Relaxed structures from a DFT study of N on S's site at the perfect screw dislocation in ZnS (F-43m)

They can include metastable forms and reference structures, such as a clean host or a free molecule. Learned potentials proposed many of the starting structures, and made any amorphous part.

The defect in the dipole's cell (NS287Zn288, net moment 1 μB), relaxed in r2SCAN:
576
Lattice="20.1315 -18.6379 1.9058 19.5898 18.6379 -1.9058 0 0 15.2456" pbc="T T T"
Zn 13.939 9.702 -0.682
Zn 27.18 9.745 -0.733
Zn 24.967 6.637 -0.623
S 24.978 8.967 -0.587
S 13.917 12.027 -0.619
S 22.775 5.842 -0.521
Zn 18.356 6.573 -0.525
S 18.363 8.903 -0.544
Zn 20.554 9.702 -0.506
Zn 16.119 12.775 -0.452
S 20.552 12.031 -0.401
Zn 22.741 12.831 -0.428
S 16.043 15.088 -0.173
S 22.701 15.16 -0.208
Zn 18.226 15.885 -0.126
S 1.886 -0.387 0.165
Zn 37.23 0.336 0.219
Zn 4.063 0.427 0.216
S 35.064 -0.492 0.262
S 29.529 -3.382 0.367
Zn 11.921 -2.744 0.397
S 8.472 -0.348 0.407
S 4.036 2.753 0.443
Zn 31.549 -2.209 0.492
Zn 6.226 3.549 0.614
Zn 29.669 -5.731 0.721
Zn 32.764 3.424 0.673
S 6.236 5.879 0.659
S 32.715 5.762 0.802
Zn 8.444 6.645 0.873
Zn 10.656 9.813 0.914
S 30.507 2.741 0.988
Zn 28.283 6.622 1.044
Zn 9.795 -5.764 1.13
S 10.656 2.687 1.06
S 12.85 5.794 1.109
S 28.287 8.953 1.145
Zn 10.637 0.36 1.154
S 15.058 8.894 1.217
S 7.593 -6.558 1.313
Zn 12.864 3.457 1.263
Zn 26.061 3.54 1.333
S 26.08 5.865 1.27
Zn 15.053 6.566 1.273
Zn 23.864 9.735 1.333
S 9.81 -3.432 1.361
S 17.282 2.678 1.442
S 19.472 5.806 1.386
Zn 21.663 6.607 1.386
S 21.671 8.937 1.391
Zn 17.254 9.676 1.358
S 17.25 12 1.446
Zn 30.35 0.556 1.518
S 23.882 2.74 1.486
Zn 19.473 3.477 1.498
S 23.865 12.066 1.454
Zn 19.435 12.795 1.517
Zn 5.292 -2.663 1.634
S 15.126 -0.461 1.565
S 21.732 -0.394 1.743
S 28.26 -0.339 1.66
Zn 17.31 0.348 1.654
Zn 23.908 0.414 1.701
S 19.397 15.121 1.733
Zn 21.576 15.93 1.724
S 19.661 -3.519 2.055
Zn 15.254 -2.766 2.07
Zn 21.846 -2.715 2.072
S 5.174 -0.357 2.102
S 38.302 -0.431 2.121
Zn 0.762 0.378 2.094
S 26.303 -3.446 2.207
Zn 33.909 0.217 2.205
Zn 19.752 -15.165 2.321
S 17.515 -6.647 2.345
S 24.134 -6.571 2.346
Zn 19.705 -5.847 2.282
S 13.084 -3.562 2.309
Zn 28.508 -2.65 2.296
S 31.858 -0.863 2.328
Zn 7.342 0.456 2.314
S 17.561 -15.972 2.37
S 19.744 -12.833 2.428
Zn 21.94 -12.033 2.437
S 21.942 -9.7 2.419
Zn 17.523 -8.978 2.446
Zn 26.336 -5.784 2.448
Zn 36.024 3.41 2.398
Zn 15.331 -12.099 2.538
Zn 24.141 -8.905 2.482
S 33.827 2.579 2.532
S 7.338 2.774 2.53
S 15.326 -9.767 2.583
Zn 13.106 -5.876 2.553
S 28.586 -9.653 2.663
S 30.808 -6.478 2.67
Zn 31.614 6.584 2.733
S 9.545 5.832 2.808
S 11.741 8.95 2.849
Zn 10.903 -8.921 2.871
Zn 9.541 3.496 2.918
Zn 29.328 3.573 2.891
S 29.385 5.877 2.948
S 10.903 -6.587 2.99
Zn 11.747 6.612 2.98
Zn 32.991 -5.541 3.135
Zn 13.944 9.713 3.089
Zn 27.18 9.75 3.077
S 13.951 12.034 3.114
Zn 6.473 -5.783 3.249
S 11.807 -0.52 3.211
S 13.968 2.654 3.2
S 16.164 5.779 3.192
Zn 24.968 6.64 3.188
S 24.979 8.97 3.224
S 27.16 2.788 3.252
Zn 16.165 3.446 3.325
S 22.776 5.842 3.291
Zn 18.36 6.571 3.283
S 18.368 8.9 3.264
Zn 20.559 9.7 3.303
Zn 8.594 -2.617 3.42
Zn 13.982 0.313 3.42
S 20.586 2.71 3.418
Zn 22.772 3.513 3.387
S 20.559 12.029 3.407
Zn 16.142 12.772 3.363
Zn 22.747 12.83 3.38
S 6.426 -3.447 3.489
Zn 27.101 0.478 3.507
S 18.434 -0.425 3.591
S 24.971 -0.374 3.649
Zn 20.616 0.382 3.626
S 16.13 15.09 3.6
S 22.707 15.159 3.597
N 33.184 -3.695 3.725
Zn 34.941 -2.877 3.685
Zn 18.294 15.895 3.662
Zn 18.546 -2.743 3.937
S 16.367 -3.55 3.995
S 22.968 -3.486 4.007
S 1.887 -0.389 3.973
Zn 4.063 0.425 4.024
Zn 25.16 -2.691 4.069
S 34.964 -0.507 4.136
Zn 37.144 0.308 4.056
S 20.862 -15.93 4.214
S 20.818 -6.613 4.2
Zn 16.408 -5.873 4.246
Zn 23.012 -5.816 4.231
Zn 11.921 -2.742 4.208
S 8.474 -0.347 4.215
Zn 23.052 -15.124 4.257
S 23.052 -12.792 4.345
Zn 18.627 -12.081 4.341
S 18.631 -9.746 4.348
Zn 20.827 -8.945 4.318
S 29.707 -3.394 4.286
S 4.033 2.749 4.253
S 16.429 -12.886 4.426
S 25.258 -9.666 4.403
S 14.217 -6.657 4.447
S 27.461 -6.547 4.386
Zn 6.222 3.54 4.425
Zn 25.25 -11.999 4.456
Zn 14.221 -8.983 4.5
Zn 27.465 -8.887 4.541
Zn 29.663 -5.744 4.534
Zn 32.759 3.437 4.47
S 6.227 5.868 4.47
S 32.712 5.775 4.608
S 12.011 -9.721 4.748
Zn 8.435 6.62 4.685
Zn 10.638 9.738 4.729
S 30.481 2.806 4.757
Zn 9.796 -5.761 4.941
S 10.656 2.687 4.868
S 12.849 5.793 4.913
Zn 28.269 6.653 4.884
Zn 31.948 -2.901 4.989
Zn 10.638 0.36 4.963
S 15.056 8.892 5.005
S 28.283 8.978 4.966
S 7.593 -6.553 5.124
Zn 12.864 3.456 5.07
S 26.072 5.881 5.092
Zn 15.053 6.563 5.074
Zn 23.865 9.736 5.146
S 9.81 -3.429 5.172
Zn 30.194 0.635 5.228
Zn 26.049 3.559 5.173
S 19.472 5.806 5.198
Zn 21.664 6.607 5.198
S 21.672 8.938 5.204
Zn 17.255 9.664 5.164
S 17.282 2.678 5.254
S 23.874 2.747 5.306
Zn 19.473 3.477 5.311
S 17.266 11.989 5.254
S 23.865 12.068 5.267
Zn 19.449 12.794 5.325
Zn 5.298 -2.665 5.443
S 15.126 -0.461 5.376
S 28.179 -0.362 5.436
Zn 17.31 0.348 5.466
Zn 23.883 0.422 5.538
S 19.42 15.119 5.541
Zn 21.595 15.931 5.534
S 21.714 -0.394 5.562
S 19.657 -3.52 5.864
Zn 15.254 -2.765 5.88
Zn 21.841 -2.715 5.881
S 5.177 -0.359 5.909
S 38.31 -0.426 5.921
Zn 0.768 0.384 5.897
S 26.307 -3.452 6.016
Zn 19.741 -15.175 6.132
Zn 19.705 -5.846 6.092
S 13.083 -3.559 6.12
Zn 28.515 -2.672 6.109
Zn 33.825 0.305 6.075
Zn 7.344 0.451 6.124
S 17.549 -15.986 6.187
S 19.74 -12.84 6.239
Zn 21.936 -12.037 6.247
S 21.941 -9.703 6.229
S 17.515 -6.646 6.155
S 24.134 -6.575 6.158
Zn 15.331 -12.094 6.347
Zn 17.525 -8.976 6.256
Zn 24.14 -8.909 6.292
Zn 26.336 -5.79 6.263
S 33.829 2.646 6.346
S 7.337 2.768 6.341
S 15.327 -9.762 6.392
Zn 13.108 -5.873 6.364
S 31.661 -0.547 6.371
S 28.565 -9.682 6.475
S 30.771 -6.565 6.493
Zn 31.614 6.587 6.547
S 9.541 5.818 6.62
Zn 10.905 -8.913 6.685
Zn 9.54 3.484 6.73
Zn 29.35 3.576 6.736
S 11.74 8.917 6.666
S 10.904 -6.58 6.803
S 29.386 5.88 6.765
Zn 11.746 6.584 6.793
Zn 32.99 -5.85 6.92
Zn 13.953 9.649 6.901
Zn 27.178 9.756 6.903
S 13.965 11.972 6.923
S 11.807 -0.52 7.022
S 13.967 2.653 7.01
S 16.16 5.779 7
Zn 24.963 6.648 7.013
S 24.976 8.977 7.042
Zn 6.474 -5.784 7.063
S 32.956 -3.53 7.096
S 27.171 2.78 7.063
Zn 16.164 3.446 7.136
S 22.772 5.847 7.108
Zn 18.357 6.568 7.095
S 18.365 8.898 7.076
Zn 20.557 9.698 7.116
Zn 8.595 -2.619 7.232
Zn 13.982 0.312 7.232
S 20.582 2.712 7.234
Zn 22.767 3.518 7.209
S 20.558 12.028 7.223
Zn 16.153 12.759 7.155
Zn 22.747 12.83 7.195
S 6.427 -3.448 7.303
Zn 35.135 -2.782 7.411
S 18.428 -0.424 7.406
Zn 20.608 0.385 7.447
Zn 27.12 0.46 7.352
S 16.139 15.082 7.384
S 22.709 15.159 7.415
S 24.975 -0.369 7.467
Zn 18.311 15.892 7.464
Zn 18.541 -2.742 7.746
S 16.364 -3.55 7.806
S 22.963 -3.486 7.813
S 1.896 -0.388 7.774
Zn 4.071 0.425 7.832
Zn 25.153 -2.686 7.87
S 34.995 -0.469 7.923
Zn 37.179 0.337 7.853
S 20.863 -15.927 8.024
S 20.817 -6.612 8.01
Zn 23.01 -5.816 8.041
Zn 11.921 -2.743 8.02
S 8.474 -0.349 8.027
Zn 16.443 -15.205 8.112
Zn 23.052 -15.125 8.067
Zn 20.828 -8.944 8.128
Zn 16.407 -5.872 8.057
S 29.663 -3.436 8.123
S 4.033 2.748 8.063
S 16.434 -12.869 8.237
S 23.049 -12.794 8.156
Zn 18.632 -12.075 8.151
S 18.632 -9.741 8.159
S 25.25 -9.673 8.215
S 27.454 -6.562 8.199
Zn 6.222 3.536 8.236
Zn 25.246 -12.005 8.267
Zn 14.222 -8.982 8.312
S 14.217 -6.656 8.259
Zn 32.726 3.445 8.285
S 6.224 5.863 8.281
Zn 27.457 -8.899 8.354
Zn 29.663 -5.776 8.359
Zn 30.518 0.363 8.427
S 32.71 5.781 8.424
S 30.507 2.695 8.53
Zn 8.432 6.609 8.497
Zn 10.634 9.706 8.545
S 12.012 -9.718 8.559
S 10.655 2.682 8.682
S 12.848 5.783 8.73
Zn 28.278 6.637 8.711
Zn 9.796 -5.76 8.757
Zn 10.638 0.355 8.777
S 15.057 8.877 8.829
S 28.286 8.965 8.784
S 7.591 -6.548 8.943
Zn 12.864 3.447 8.884
S 26.076 5.876 8.905
Zn 15.054 6.549 8.891
S 9.81 -3.429 8.987
Zn 31.8 -2.719 8.984
Zn 26.061 3.552 8.979
S 19.467 5.808 9.013
Zn 21.66 6.609 9.015
S 21.667 8.94 9.02
Zn 17.253 9.663 8.977
Zn 23.861 9.738 8.964
S 17.278 2.681 9.069
S 23.879 2.747 9.119
Zn 19.47 3.478 9.127
S 17.253 11.99 9.066
S 23.861 12.07 9.085
Zn 19.441 12.793 9.139
S 15.125 -0.46 9.191
S 28.338 -0.344 9.182
Zn 5.301 -2.665 9.257
Zn 17.308 0.351 9.283
Zn 21.589 15.931 9.349
S 21.718 -0.393 9.376
Zn 23.889 0.422 9.356
S 19.41 15.119 9.357
S 19.65 -3.52 9.673
Zn 15.255 -2.765 9.694
Zn 21.832 -2.714 9.684
S 5.178 -0.359 9.721
S 38.333 -0.427 9.714
Zn 0.788 0.386 9.701
S 26.276 -3.455 9.82
Zn 19.749 -15.166 9.944
Zn 19.703 -5.847 9.903
S 13.084 -3.561 9.933
Zn 28.457 -2.642 9.893
Zn 33.859 0.29 9.877
Zn 7.345 0.45 9.936
S 17.557 -15.968 9.996
S 21.938 -9.703 10.041
S 17.513 -6.646 9.966
S 24.127 -6.577 9.968
S 19.742 -12.833 10.051
Zn 21.937 -12.035 10.06
Zn 17.524 -8.976 10.068
Zn 24.136 -8.91 10.104
Zn 26.329 -5.793 10.071
S 31.691 -0.549 10.129
S 33.829 2.636 10.149
Zn 15.329 -12.093 10.161
S 15.326 -9.761 10.204
Zn 13.108 -5.875 10.177
S 7.337 2.767 10.154
S 28.559 -9.695 10.287
S 30.769 -6.599 10.309
S 9.539 5.816 10.434
Zn 31.607 6.573 10.362
Zn 10.905 -8.918 10.5
Zn 9.54 3.482 10.543
Zn 29.397 3.471 10.497
S 11.737 8.912 10.486
S 10.904 -6.584 10.615
S 29.401 5.808 10.566
Zn 11.745 6.579 10.61
Zn 32.986 -5.923 10.722
Zn 13.951 9.642 10.725
Zn 27.18 9.747 10.717
S 33.016 -3.609 10.824
S 11.805 -0.521 10.836
S 13.965 2.654 10.826
S 16.156 5.784 10.823
Zn 24.966 6.64 10.825
S 13.952 11.963 10.751
Zn 6.47 -5.783 10.881
S 27.191 2.763 10.86
S 22.774 5.844 10.919
Zn 18.353 6.573 10.91
S 18.357 8.904 10.893
S 24.977 8.97 10.854
Zn 20.55 9.703 10.931
Zn 8.591 -2.619 11.049
Zn 13.98 0.312 11.046
S 20.586 2.711 11.047
Zn 16.161 3.45 10.952
Zn 22.773 3.515 11.02
S 20.546 12.033 11.04
Zn 16.141 12.754 10.974
Zn 22.737 12.833 11.01
S 6.423 -3.447 11.121
Zn 27.199 0.441 11.081
Zn 35.168 -2.785 11.21
S 18.434 -0.424 11.22
S 16.124 15.075 11.206
S 22.694 15.161 11.236
S 25.025 -0.364 11.258
Zn 20.617 0.383 11.264
Zn 18.297 15.887 11.285
S 16.367 -3.55 11.619
S 22.941 -3.488 11.618
Zn 18.546 -2.743 11.562
S 1.898 -0.387 11.587
Zn 37.227 0.343 11.648
Zn 4.073 0.426 11.644
Zn 25.119 -2.681 11.664
S 35.057 -0.48 11.695
S 20.867 -15.925 11.836
S 20.812 -6.613 11.822
Zn 11.921 -2.744 11.832
S 8.472 -0.348 11.842
Zn 16.439 -15.206 11.923
Zn 23.055 -15.124 11.879
Zn 20.826 -8.944 11.941
Zn 16.407 -5.874 11.869
Zn 23.006 -5.817 11.851
S 29.668 -3.446 11.889
S 4.035 2.749 11.876
S 16.433 -12.87 12.049
S 23.049 -12.794 11.968
Zn 18.63 -12.074 11.964
S 18.63 -9.741 11.972
S 25.247 -9.675 12.026
S 27.446 -6.568 12.005
Zn 6.223 3.538 12.048
Zn 25.246 -12.006 12.079
Zn 14.219 -8.987 12.125
S 14.217 -6.66 12.071
Zn 32.733 3.421 12.097
S 6.224 5.865 12.094
Zn 27.453 -8.904 12.164
Zn 29.649 -5.774 12.156
Zn 30.487 0.311 12.233
S 32.71 5.761 12.236
Zn 8.432 6.614 12.31
S 12.01 -9.73 12.373
S 30.522 2.641 12.351
Zn 10.626 9.716 12.358
S 10.655 2.685 12.496
S 12.847 5.791 12.549
Zn 28.294 6.602 12.502
Zn 9.796 -5.764 12.568
Zn 10.637 0.357 12.59
S 28.29 8.938 12.588
Zn 31.893 -2.825 12.668
Zn 12.863 3.454 12.699
S 26.084 5.859 12.711
Zn 15.049 6.567 12.713
S 15.044 8.899 12.666
S 7.592 -6.556 12.755
S 9.81 -3.432 12.798
Zn 26.077 3.532 12.774
S 19.468 5.809 12.823
Zn 21.659 6.609 12.823
S 21.667 8.939 12.828
Zn 17.246 9.67 12.796
Zn 23.86 9.737 12.771
S 17.279 2.679 12.879
S 23.892 2.739 12.927
Zn 19.47 3.479 12.935
S 17.239 11.997 12.889
S 23.861 12.068 12.892
S 15.124 -0.462 13.002
S 28.333 -0.358 12.986
Zn 19.427 12.798 12.958
Zn 5.288 -2.664 13.074
Zn 17.308 0.349 13.092
S 21.746 -0.391 13.186
Zn 23.93 0.412 13.156
S 19.377 15.123 13.192
Zn 21.561 15.93 13.171
S 19.659 -3.518 13.49
Zn 15.254 -2.767 13.506
Zn 21.844 -2.713 13.508
S 5.172 -0.357 13.538
S 38.339 -0.428 13.528
Zn 0.793 0.386 13.516
S 26.231 -3.467 13.603
Zn 28.399 -2.658 13.623
Zn 33.93 0.247 13.646
Zn 19.704 -5.846 13.716
S 13.083 -3.563 13.744
S 31.823 -0.728 13.744
S 17.561 -15.967 13.805
Zn 19.753 -15.163 13.756
S 17.514 -6.647 13.779
S 24.122 -6.58 13.779
Zn 7.341 0.453 13.751
Zn 36.023 3.419 13.83
S 19.743 -12.832 13.862
Zn 21.939 -12.034 13.872
S 21.938 -9.703 13.854
Zn 17.522 -8.977 13.88
Zn 24.136 -8.912 13.917
Zn 26.323 -5.798 13.877
Zn 15.326 -12.1 13.973
S 15.324 -9.767 14.017
Zn 13.106 -5.878 13.989
S 33.826 2.599 13.963
S 7.338 2.772 13.966
S 28.554 -9.691 14.099
S 30.751 -6.59 14.116
S 9.543 5.828 14.246
Zn 31.609 6.564 14.169
Zn 10.903 -8.926 14.31
Zn 29.393 3.443 14.292
S 11.737 8.939 14.299
S 10.903 -6.591 14.426
Zn 9.54 3.492 14.356
S 29.405 5.787 14.376
Zn 11.745 6.603 14.425
Zn 32.968 -5.953 14.57
S 11.806 -0.521 14.647
S 13.967 2.654 14.637
S 16.16 5.782 14.631
Zn 6.47 -5.782 14.688
S 32.995 -3.648 14.658
S 27.194 2.754 14.676
Zn 16.163 3.449 14.762
Zn 22.773 3.513 14.82
S 6.424 -3.447 14.928
Zn 8.592 -2.618 14.857
Zn 13.98 0.313 14.857
Zn 27.229 0.438 14.896
S 20.586 2.71 14.852
Zn 35.131 -2.807 15.045
S 18.436 -0.425 15.026
S 25.053 -0.369 15.078
Zn 20.618 0.382 15.061
S 16.367 -3.552 15.43
S 22.969 -3.483 15.442
Zn 18.546 -2.744 15.373
Zn 25.163 -2.687 15.5
S 20.87 -15.924 15.647
S 20.817 -6.611 15.634
Zn 23.058 -15.12 15.692
Zn 16.406 -5.875 15.681
Zn 23.011 -5.813 15.666
S 23.054 -12.789 15.78
Zn 18.628 -12.078 15.775
S 18.631 -9.743 15.783
S 25.257 -9.664 15.838
Zn 20.826 -8.943 15.752
S 27.458 -6.541 15.815
S 16.431 -12.879 15.861
Zn 25.251 -11.997 15.892
Zn 14.217 -8.99 15.936
S 14.216 -6.663 15.883
Zn 27.463 -8.88 15.979
S 12.009 -9.738 16.184
